Computed values

We ran r²SCAN+rVV10 on the (100) surface of TiNb2Al9 [C2/m] (slab thickness = 13.6 Å) (remark: doubtful: it includes the strain energy of another functional's geometry) and found that its surface energy is 2.00 J/m2.
When the (010) surface of TiMoPt2Ni2 [Cm] (slab thickness = 4.1 Å) is calculated with LDA (remark: doubtful: it includes the strain energy of another functional's geometry), the surface energy is 3.03 J/m2.
When the (010) surface of FeB-type titanium monosilicide [Pnma] (slab thickness = 7.2 Å) is calculated with PET-MAD-S 1.6 (machine-learned potential), the surface energy is 2.05 J/m2.
We ran LDA on the (11-20) surface of GaAlPSb [R3m] (6.2 Å film) (remark: doubtful: it includes the strain energy of another functional's geometry) and found that its surface energy is 0.74 J/m2.
When the (001) surface of rutile-type tungsten dioxide (slab thickness = 8.0 Å) is calculated with PBEsol, the surface energy is 1.88 J/m2.
When the (010) surface of cotunnite (lead(II) chloride) (slab thickness = 9.0 Å) is calculated with PBE (remark: doubtful: it includes the strain energy of another functional's geometry), the surface energy is 0.06 J/m2.
We ran r²SCAN on the (110) surface of zinc blende aluminum arsenide [F-43m] (slab thickness = 4.1 Å) (remark: doubtful: it includes the strain energy of another functional's geometry) and found that its surface energy is 0.68 J/m2.
When the (100) surface of Na3BiO4 [I-42m] (5.2 Å film) is calculated with LDA (remark: doubtful: it includes the strain energy of another functional's geometry), the surface energy is 0.81 J/m2.
When the (001) surface of tetragonal rutile vanadium dioxide (slab thickness = 6.8 Å) is calculated with LDA, the surface energy is 1.67 J/m2.
We ran PBEsol on the (010) surface of GeZrO4 [Cmmm] (10.0 Å film) and found that its surface energy is 1.26 J/m2.
We ran r²SCAN on the (11-20) surface of rubidium hexafluoroantimonate [R-3] (slab thickness = 15.5 Å) and found that its surface energy is 0.12 J/m2.
We ran PET-OMat-S (machine-learned potential) on the (100) surface of NbNiAl2 [I-4m2] (3.8 Å film) and found that its surface energy is 1.64 J/m2.